Simulation summary

compound; system; functional; remark; areal density of contacts from the film's Zr to the electrode's W [per nm²]; shortest length of contacts from the film's Zr to the electrode's W [Å]; mean length of contacts from the film's Zr to the electrode's W [Å]
short-circuited W(110)/ZrO₂(001)/W(110) capacitor with a polar Pca2_1 film; 8 cation planes thick, bcc W strained to fit the film, abrupt single-domain model, polarization counted from cubic fluorite, with 1 O removed for each outermost cation at its top interface, polarized toward the top interface, at the interface that the polarization points toward; r²SCAN+rVV10; "not checked against measurements; the film reconstructed here"; 32.5; 2.67; 3.26